Computed values

Within r2SCAN+rVV10, the band of the bend of OH bonded to Si (mixed with the rock of CH3 bonded to C; the higher in wavenumber of 2 such; one mode per cell) at the reacting site after the step O-HfCl3* + tBuOH → O-HfCl2(OtBu)* + HCl (earlier: HfCl4 binds at O-H and loses Cl as HCl) on α-cristobalite SiO2(101) with 4.9 single silanols per nm² (1.6 nm² cell) (remark: not checked against measurements; the product may have lower forms) is found to have an infrared intensity (per cell, field normal to the surface) of 9.6 km/mol.
The band of the bend of SiH bonded to three Si (4 modes per cell) at the reacting site after the step Cl* + H* → HCl(g) (at two bonded surface atoms (Si-Cl and Si-H)) on Si(110) slab with H atoms on the remaining surface sites (cell area 1.3 nm²) was studied in PBEsol (remark: not checked against measurements; the product may have lower forms), where its infrared intensity (per cell, field normal to the surface) equals 1.7 km/mol.